DFT results

Within MACE-MPA-0 (machine-learned potential), HfTi$_{2}$P$_{4}$ (Immm) is found to have a formation energy of -0.9 eV/atom.
Hf$_{3}$FeRh$_{2}$ (P4/mmm) was studied in MS-B86bl (remark: doubtful: it includes the strain energy of another functional's geometry), where its formation energy equals -0.7 eV/atom.
Within PBEsol+D3, Hg$_{4}$S$_{2}$SeTe (P3m1) (remark: doubtful: it includes the strain energy of another functional's geometry) is found to have a formation energy of -0.2 eV/atom.
Within LDA, Sr2NaAuO4 (P4/mmm) is found to have a formation energy of -2.3 eV/atom.
Within r2SCAN, Pb8S5Se3 (Cm) (Cm order with 42% unlike pairs) is found to have a formation energy of -0.7 eV/atom.
Be$_{2}$Ge (Fm$\bar{3}$m) was studied in PBEsol, where its formation energy equals 0.2 eV/atom.
Within PET-OMat-S (machine-learned potential), Hf$_{4}$CrFe$_{3}$ (P4/mmm) is found to have a formation energy of -0.2 eV/atom.
Within MACE-MPA-0 (machine-learned potential), Hf$_{2}$ZrNi$_{4}$As$_{4}$ (I$\bar{4}$2m) is found to have a formation energy of -0.7 eV/atom.
Ba$_{2}$N (R$\bar{3}$m) was studied in rVV10, where its formation energy equals -0.5 eV/atom.
TiGeO4 (P21/c) was studied in SCAN (remark: doubtful: it includes the strain energy of another functional's geometry), where its formation energy equals -2.6 eV/atom.
Ru$_{4}$PdGa$_{5}$ (P4/mmm) was studied in r2SCAN+SOC, where its formation energy equals -0.4 eV/atom.
Sc$_{2}$LiGa$_{2}$ (P4/mbm) was studied in HSE06, where its formation energy equals -0.5 eV/atom.
Within MS2, Mg2Zn3STe4 (R3m) (remark: doubtful: it includes the strain energy of another functional's geometry) is found to have a formation energy of -0.6 eV/atom.
Within PBEsol, Hf4AuCuC2 (P-6m2) is found to have a formation energy of -0.6 eV/atom.
ZrW$_{2}$O$_{8}$ (P$\bar{3}$m1) was studied in r2SCAN+rVV10 (remark: doubtful: it includes the strain energy of another functional's geometry), where its formation energy equals -2.6 eV/atom.
Within LDA, V2TaNbO8 (Cmm2) (spins ferromagnetic) (remark: doubtful: it includes the strain energy of another functional's geometry) is found to have a formation energy of -2.9 eV/atom.
Hf$_{3}$VC$_{3}$N (R3m) was studied in PBEsol, where its formation energy equals -1.1 eV/atom.
Within HSE06, SrRuO$_{3}$ (P6$_{3}$mc) is found to have a formation energy of -1.7 eV/atom.
Within AM05, Y$_{2}$W (I4/mmm) (remark: doubtful: it includes the strain energy of another functional's geometry) is found to have a formation energy of 0.5 eV/atom.
Within PBEsol, TiV$_{2}$TaSi$_{4}$ (Pmm2) is found to have a formation energy of -0.4 eV/atom.
Hf$_{3}$SiO$_{8}$ (I$\bar{4}$2m) was studied in vdW-DF, where its formation energy equals -3.5 eV/atom.
Within GAM, Ti6SiGe5 (C2) is found to have a formation energy of -0.6 eV/atom.
Within r2SCAN+D3(BJ), ZrTeS$_{4}$ (P2/m) is found to have a formation energy of -0.9 eV/atom.
Within r2SCAN, Ba$_{4}$Mg$_{3}$Li (P4/mmm) is found to have a formation energy of 0.0 eV/atom.